First-principles data

reaction Ni(dmap)2* → Ni(dmap)* + dmap* on Ni/Si-terminated NiSi(111) precovered with 10.4 O per nm², 1.54 nm² cell, dmap: 1-dimethylamino-2-propoxide
functional: rev-vdW-DF2
remark: this method missed its lab check on clean surfaces' barriers; the surface itself rearranges; the layer rearranges into a lower form than its reference; the layer has a lower arrangement that the search missed; the barrier may be far too high, as the path may not begin at the reactant's lowest pose; counts from the reactant's rearranged layer; the top may be too high, as its layer is in a higher form than the reactant's; may include a further rebuilding of the surface; a lower path may have been missed
reverse activation barrier from the separately adsorbed products: 5.09 eV